## (2×1) Si(100) with H on every dimer atom, one each, etch step (*Si)2(*SiH)SiH + HF(g) → (*Si)2(*SiH)SiF + H2(g) (HF replacing H), 1.18 nm² supercell
transition-state theory on HSE06-D3(BJ)//r2SCAN+rVV10 results
remark: r2SCAN+rVV10 missed its lab check on barriers
log10 of the pseudo-first-order rate constant in s⁻¹ per free site, from the gas at 1 Torr and 25 °C: -17.2
log10 of the pseudo-first-order rate constant in s⁻¹ per free site, from the gas at 1 Torr and 250 °C: -8.4
log10 of the pseudo-first-order rate constant in s⁻¹ per free site, from the gas at 1 Torr and 600 °C: -3.6
log10 of the rate coefficient in s⁻¹ for crossing the activation barrier from the adsorbed state, 25 °C: -10.8
log10 of the rate coefficient in s⁻¹ for crossing the activation barrier from the adsorbed state, 250 °C: -1.0

## amorphous SiO2 with 4.1 OH per nm², reaction OH* + MeSO3H → O3SMe* + H2O (surface group's replacement), 1.45 nm² cell
transition-state theory on HSE06-D3(BJ)//r2SCAN+rVV10 results
remark: not checked against measurements; one patch of a glass that a learned potential made
lg(r/s⁻¹) per free surface site, gas → TS, 1 Torr, 200 °C: 1.5
lg(r/s⁻¹) per free surface site, gas → TS, 1 Torr, 300 °C: 1.0
lg(r/s⁻¹) per free surface site, gas → TS, 1 Torr, 400 °C: 0.7
lg(k/s⁻¹), adsorbed state → TS, at 100 °C: -0.9
lg(k/s⁻¹), adsorbed state → TS, at 200 °C: 1.6
lg(k/s⁻¹), adsorbed state → TS, at 300 °C: 3.2

## HfF4(100) facet, ligand transfer F* + HCl → Cl* + HF, which hands Cl to a top Hf atom (originally bonded to 6 F), 1.52 nm² supercell
transition-state theory on rev-vdW-DF2//r2SCAN+rVV10 results
remark: r2SCAN+rVV10 missed its lab check on barriers; the products lie above the transition state
log10 of the pseudo-first-order rate constant in s⁻¹ per free site, from the gas at 1 Torr and 150 °C: 2.0
log10 of the pseudo-first-order rate constant in s⁻¹ per free site, from the gas at 1 Torr and 250 °C: 2.1
log10 of the pseudo-first-order rate constant in s⁻¹ per free site, from the gas at 1 Torr and 350 °C: 2.1
log10 of the rate coefficient in s⁻¹ for crossing the activation barrier from the adsorbed state, 150 °C: 6.9
log10 of the rate coefficient in s⁻¹ for crossing the activation barrier from the adsorbed state, 250 °C: 8.1
log10 of the rate coefficient in s⁻¹ for crossing the activation barrier from the adsorbed state, 350 °C: 8.8

## fluorinated α-Al2O3(0001) with 15.3×10¹⁴ F/cm², ligand transfer F* + AlCl3 → Cl* + AlFCl2, which hands Cl to a top Al atom (originally bonded to 3 O and 3 F), 1.37 nm² supercell
transition-state theory on HSE06-D3(BJ)//r2SCAN+rVV10 results
remark: r2SCAN+rVV10 missed its lab check on barriers; a surface atom is also pulled from its site; the products lie above the transition state
log10 of the pseudo-first-order rate constant in s⁻¹ per free site, from the gas at 1 Torr and 150 °C: -13.1
log10 of the pseudo-first-order rate constant in s⁻¹ per free site, from the gas at 1 Torr and 250 °C: -10.4
log10 of the pseudo-first-order rate constant in s⁻¹ per free site, from the gas at 1 Torr and 350 °C: -8.5
log10 of the rate coefficient in s⁻¹ for crossing the activation barrier from the adsorbed state, 150 °C: -7.5
log10 of the rate coefficient in s⁻¹ for crossing the activation barrier from the adsorbed state, 250 °C: -3.7
log10 of the rate coefficient in s⁻¹ for crossing the activation barrier from the adsorbed state, 350 °C: -1.1

## otherwise H-terminated 4H-SiC(11-20), reaction SiH4(g) → SiH3* + H* (dissociative adsorption; SiH3 goes to the C atom and H to the Si atom) at two bonded surface atoms (bare Si and bare C), 1.07 nm² supercell
transition-state theory on RPBE//r2SCAN+rVV10 results
remark: r2SCAN+rVV10 missed its lab check on barriers
lg(r/s⁻¹) per free surface site, gas → TS, 1 Torr, 1100 °C: 0.7
lg(r/s⁻¹) per free surface site, gas → TS, 1 Torr, 1350 °C: 1.0
lg(r/s⁻¹) per free surface site, gas → TS, 1 Torr, 1600 °C: 1.3

## 6-fold site of α-AlF3(01-12), ligand transfer F* + TiCl4 → Cl* + TiFCl3, which hands Cl to a top Al atom (originally bonded to 6 F), 1.92 nm² supercell
transition-state theory on rev-vdW-DF2//r2SCAN+rVV10 results
remark: r2SCAN+rVV10 missed its lab check on barriers; a higher saddle may lie on the way; a lower path may exist; the products lie above the transition state
log10 of the pseudo-first-order rate constant in s⁻¹ per free site, from the gas at 1 Torr and 250 °C: -0.4
log10 of the pseudo-first-order rate constant in s⁻¹ per free site, from the gas at 1 Torr and 350 °C: -0.1
log10 of the rate coefficient in s⁻¹ for crossing the activation barrier from the adsorbed state, 150 °C: -1.4
log10 of the rate coefficient in s⁻¹ for crossing the activation barrier from the adsorbed state, 250 °C: 1.5
log10 of the rate coefficient in s⁻¹ for crossing the activation barrier from the adsorbed state, 350 °C: 3.5

## hydroxylated hexagonal La2O3(0001), with 10.0 OH per nm², reaction O-HfCl3* + H2O → O-HfCl2(OH)* + HCl (co-reactant's ligand exchange; following O-H* + HfCl4 → O-HfCl3* + HCl; the grafted Hf is bonded to one O and two OH of the surface), 1.20 nm² cell
transition-state theory on HSE06-D3(BJ)//r2SCAN+rVV10 results
remark: r2SCAN+rVV10 missed its lab check on barriers; a higher saddle may lie on the way; a lower path may exist; the barrier may be largely the molecule's release from another site
lg(r/s⁻¹) per free surface site, gas → TS, 1 Torr, 200 °C: -6.8
lg(r/s⁻¹) per free surface site, gas → TS, 1 Torr, 300 °C: -5.4
lg(r/s⁻¹) per free surface site, gas → TS, 1 Torr, 400 °C: -4.4
lg(k/s⁻¹), adsorbed state → TS, at 100 °C: -9.9
lg(k/s⁻¹), adsorbed state → TS, at 200 °C: -5.2
lg(k/s⁻¹), adsorbed state → TS, at 300 °C: -2.2

## fluorine-passivated β-Ga2O3(010) with 11.6 fluorine atoms per nm², ligand transfer F* + SiCl4 → Cl* + SiFCl3, which hands Cl to a top Ga atom (originally bonded to 3 F and 2 O; already with 2 Cl in place of as many F), 1.37 nm² supercell
transition-state theory on rev-vdW-DF2//r2SCAN+rVV10 results
remark: r2SCAN+rVV10 missed its lab check on barriers; the surface is metastable, as it has a lower form
log10 of the pseudo-first-order rate constant in s⁻¹ per free site, from the gas at 1 Torr and 150 °C: -19.3
log10 of the pseudo-first-order rate constant in s⁻¹ per free site, from the gas at 1 Torr and 250 °C: -15.4
log10 of the pseudo-first-order rate constant in s⁻¹ per free site, from the gas at 1 Torr and 350 °C: -12.7
log10 of the rate coefficient in s⁻¹ for crossing the activation barrier from the adsorbed state, 150 °C: -12.8
log10 of the rate coefficient in s⁻¹ for crossing the activation barrier from the adsorbed state, 250 °C: -8.0
log10 of the rate coefficient in s⁻¹ for crossing the activation barrier from the adsorbed state, 350 °C: -4.7

## amorphous Si3N4 with 4.3 NH2 and 4.3 NH per nm², etch step (*N)SiF3 + HCl(g) → *NH + SiClF3(g) (HCl breaking the last Si-N back bond; once the site has reacted with 2 HF), at the Si that starts bonded to F at 1.58, F at 1.58, F at 1.58 and N at 1.67 Å, whose 1.67 Å bond breaks, 1.16 nm² cell
transition-state theory on rev-vdW-DF2//r2SCAN+rVV10 results
remark: r2SCAN+rVV10 missed its lab check on barriers; its edge-sharing tetrahedra may be unusually reactive; one patch of a glass that a learned potential made; one site of one small amorphous model; the surface is metastable, as it has a lower form
common logarithm of the rate in s⁻¹ per empty site for crossing the barrier from the gas at 1 Torr and 25 °C: -6.4
common logarithm of the rate in s⁻¹ per empty site for crossing the barrier from the gas at 1 Torr and 250 °C: -2.9
common logarithm of the rate in s⁻¹ per empty site for crossing the barrier from the gas at 1 Torr and 600 °C: -0.9
log₁₀[k(25 °C)/s⁻¹] for reaction from the adsorbed complex: -1.0
log₁₀[k(250 °C)/s⁻¹] for reaction from the adsorbed complex: 4.1
log₁₀[k(600 °C)/s⁻¹] for reaction from the adsorbed complex: 6.8

## hydroxylated (-111) surface of monoclinic HfO2, bearing 2.3 terminal and 2.3 bridging OH groups per square nanometre, reaction (O)2Hf(C5H5)(NMe2)* + H2O → (O)2Hf(C5H5)(OH)* + HNMe2 (co-reactant's ligand exchange; following O-H* + HfCp(NMe2)3 → O-Hf(C5H5)(NMe2)2* + HNMe2 and then O-H* + O-Hf(C5H5)(NMe2)2* → (O)2Hf(C5H5)(NMe2)* + HNMe2; the grafted Hf is bonded to three O of the surface), 1.31 nm² supercell
transition-state theory on HSE06-D3(BJ)//r2SCAN+rVV10 results
remark: r2SCAN+rVV10 missed its lab check on barriers; the barrier may be largely the molecule's release from another site
lg(r/s⁻¹) per free surface site, gas → TS, 1 Torr, 300 °C: 4.2
lg(r/s⁻¹) per free surface site, gas → TS, 1 Torr, 400 °C: 3.9
lg(k/s⁻¹), adsorbed state → TS, at 100 °C: 0.9
lg(k/s⁻¹), adsorbed state → TS, at 200 °C: 3.5
lg(k/s⁻¹), adsorbed state → TS, at 300 °C: 5.2
lg(k/s⁻¹), adsorbed state → TS, at 400 °C: 6.4

## Ge(001)-(2×1):H surface, apart from the reacting sites, reaction SiHCl3(g) → SiHCl2* + Cl* (dissociative adsorption) at the two atoms of one dimer (bare Ge and bare Ge), 2.56 nm² supercell
transition-state theory on HSE06-D3(BJ)//r2SCAN+rVV10 results
remark: r2SCAN+rVV10 missed its lab check on barriers
lg(r/s⁻¹) per free surface site, gas → TS, 1 Torr, 300 °C: 1.7
lg(r/s⁻¹) per free surface site, gas → TS, 1 Torr, 400 °C: 1.6
lg(r/s⁻¹) per free surface site, gas → TS, 1 Torr, 500 °C: 1.6
lg(k/s⁻¹), adsorbed state → TS, at 300 °C: 8.6
lg(k/s⁻¹), adsorbed state → TS, at 400 °C: 9.0
lg(k/s⁻¹), adsorbed state → TS, at 500 °C: 9.4

## AlN(10-10) passivated with NH2 on Al and H on N, one on each top-layer atom, reaction N-AlEt2* + H → N-AlEt* + C2H6 (ligand's removal by a hydrogen atom; following N-H* + AlEt3 → N-AlEt2* + C2H6; the grafted Al is bonded to one N and one NH2 of the surface), 0.93 nm² supercell
transition-state theory on RPBE//r2SCAN+rVV10 results
remark: not checked against measurements
lg(r/s⁻¹) per free surface site, gas → TS, 1 Torr, 100 °C: -4.7
lg(r/s⁻¹) per free surface site, gas → TS, 1 Torr, 200 °C: -2.7
lg(r/s⁻¹) per free surface site, gas → TS, 1 Torr, 300 °C: -1.3
lg(r/s⁻¹) per free surface site, gas → TS, 1 Torr, 400 °C: -0.4

## (2×1) Si0.5Ge0.5(100) with one hydrogen atom chemisorbed on each atom of the surface dimers, etch step (*Ge)(*GeH)(*Si)SiH + HF(g) → (*Ge)(*GeH)SiHF + *SiH (HF breaking the Si-Si back bond), Si site with initial bond lengths Si–H 1.49 Å, Si–Si 2.36 Å, Si–Ge 2.40 and 2.45 Å, cleavage of the 2.36 Å bond, 1.22 nm² surface cell
transition-state theory on rev-vdW-DF2//r2SCAN+rVV10 results
remark: r2SCAN+rVV10 missed its lab check on barriers; one random arrangement of the alloy
common logarithm of the rate in s⁻¹ per empty site for crossing the barrier from the gas at 1 Torr and 25 °C: -17.1
common logarithm of the rate in s⁻¹ per empty site for crossing the barrier from the gas at 1 Torr and 250 °C: -8.4
common logarithm of the rate in s⁻¹ per empty site for crossing the barrier from the gas at 1 Torr and 600 °C: -3.6
log₁₀[k(25 °C)/s⁻¹] for reaction from the adsorbed complex: -11.0
log₁₀[k(250 °C)/s⁻¹] for reaction from the adsorbed complex: -1.1

## bare (001) surface of monoclinic WO3, etch step CH3Cl(g) → CH3 (on 1 O) + Cl (on 1 W) (CH3Cl breaking its C-Cl bond), 1.08 nm² supercell
transition-state theory on r2SCAN+rVV10 results
remark: not checked against measurements
log10 of the pseudo-first-order rate constant in s⁻¹ per free site, from the gas at 1 Torr and 250 °C: -9.0
log10 of the pseudo-first-order rate constant in s⁻¹ per free site, from the gas at 1 Torr and 600 °C: -4.7
log10 of the rate coefficient in s⁻¹ for crossing the activation barrier from the adsorbed state, 25 °C: -16.7
log10 of the rate coefficient in s⁻¹ for crossing the activation barrier from the adsorbed state, 250 °C: -4.4
log10 of the rate coefficient in s⁻¹ for crossing the activation barrier from the adsorbed state, 600 °C: 2.2

## bare TiN(100), etch step *NH + HCl(g) → Cl (on 1 Ti) + *NH-H (HCl splitting its H-Cl bond; once the site has reacted with 1 HCl), 1.16 nm² cell
transition-state theory on rev-vdW-DF2//r2SCAN+rVV10 results
remark: not checked against measurements; a barrierless path may exist
log10 of the pseudo-first-order rate constant in s⁻¹ per free site, from the gas at 1 Torr and 25 °C: 3.6
log10 of the pseudo-first-order rate constant in s⁻¹ per free site, from the gas at 1 Torr and 250 °C: 3.2
log10 of the pseudo-first-order rate constant in s⁻¹ per free site, from the gas at 1 Torr and 600 °C: 3.2
log10 of the rate coefficient in s⁻¹ for crossing the activation barrier from the adsorbed state, 25 °C: 4.9
log10 of the rate coefficient in s⁻¹ for crossing the activation barrier from the adsorbed state, 250 °C: 8.3
log10 of the rate coefficient in s⁻¹ for crossing the activation barrier from the adsorbed state, 600 °C: 10.1